Calculated properties

| formula | system | theory | remark | result |
|---|---|---|---|---|
| ferroelectric Pca2_1 HfO₂(001) film sandwiched between Zr-terminated ZrN(111) electrodes under short-circuit conditions | tFE = 8 cation layers, B1-ZrN strained to the FE lattice, abrupt monodomain model, P vs. cubic fluorite | LDA on r2SCAN+rVV10 geometries | not checked against measurements; the electrode is strained by up to 6.9% | electric field across the film thickness (negative when opposing the polarisation) -2.2 MV/cm |
| diamond cubic silicon | defect pair of a substitutional Sn impurity and a Si interstitial (Sn_Si–Siᵢ), charge +1, spin 1/2, about Cs symmetry, nucleus: Si with 4 Si at 2.35 to 2.36 Å, 4.5 Å from the atom with the most spin, mean of 2 alike | DD-PBE0 on HSE06 geometries | this charge is never the stable one; the isotropic part lacks core polarization | ²⁹Si Fermi contact term -64.9 MHz; silicon-29 dipolar hyperfine coupling constant (A∥ − A_iso)/2 -2.05 MHz |